Simulation summary

Calculations on monoclinic Zr₃Ti₆CN₂ (space group C2/m) ((001) plane strained biaxially by +2.4%) with PET-MAD-S 1.6 (machine-learned potential) (remark: without LO-TO splitting) yield a maximum zone-center phonon frequency (no LO-TO splitting) of 611 cm-1.
Calculations on rhombohedral RbZn₄P₃ (space group R3̄m) with PET-OMat-S+D3(BJ) (machine-learned potential) (remark: without LO-TO splitting) yield a maximum zone-center phonon frequency (no LO-TO splitting) of 331 cm-1.